## intermetallic WFe5 (P-62m)
DFT-PBEsol results
remark: doubtful
near-Fermi-level density of states (DOS, window half-width ≈ 0.2 eV): 1.171 states/eV per atom